Within r2SCAN molecular dynamics, one impact of a neutral 6.8 eV Xe atom on bare Pt(111) (incident at 30° from the normal, on a line that passes 1.24 Å from Pt at the top and 1.32 Å from Pt at the top, slab at 0 K, depths below the host's highest atom, negative above it) (remark: one trajectory, not a mean) is found to have a r(projectile–nearest atom) at t = 122.3 fs of 2.70 Å, a r(projectile–nearest atom) at t = 152.3 fs of 2.76 Å, a r(projectile–nearest atom) at t = 210.4 fs of 3.20 Å, a r(projectile–nearest atom) at t = 239.1 fs of 3.59 Å, a r(projectile–nearest atom) at t = 267.8 fs of 4.02 Å and a r(projectile–nearest atom) at t = 325.5 fs of 4.61 Å. One impact of a neutral 50 eV Ar atom on bare Si(100) p(2x2) slab with tilted dimers (incident at 30° from the normal, on a line that passes 0.40 Å from Si 0.7 Å below the top and 1.33 Å from Si 1.4 Å below the top, slab at 0 K, depths below the host's highest atom, negative above it) was studied in r2SCAN molecular dynamics (remark: one trajectory, not a mean), where its r(projectile–nearest atom) at t = 23.2 fs equals 1.35 Å, its r(projectile–nearest atom) at t = 30 fs equals 2.01 Å, its r(projectile–nearest atom) at t = 73.4 fs equals 2.72 Å, its r(projectile–nearest atom) at t = 121.5 fs equals 2.68 Å, its r(projectile–nearest atom) at t = 156 fs equals 3.22 Å and its r(projectile–nearest atom) at t = 201.6 fs equals 4.23 Å.